First-principles data

| Formula | Case | Functional | Remark | C 1s XPS binding energy referred to the vacuum level of the surface before adsorption and calibrated to a single measured peak [eV] |
|---|---|---|---|---|
| dried amorphous SiO2, with strained, exposed Si and 1.4 free OH per nm² | C atom (in CH3O; bonded to 3 H and O) of reacted SiPh(OMe)3 (split into C8H11O2Si (on O) and CH3O (on Si)), coverage 0.69 per nm² | r2SCAN ΔSCF on r2SCAN+rVV10 geometries | its lab check passed, but had no case like this; one small patch, and a learned potential made the glass; the surface is metastable, as it has a lower form; other products may be lower | 291.56 |